C diffusion along the (11-24)[1-100] symmetric tilt grain boundary in hcp Ru
functional: DFT-PBEsol
remark: the same calculation in r2SCAN missed its lab check
Em of interstitial C along [1-100]: 1.82 eV
Em of interstitial C along [22-4-3]: 1.47 eV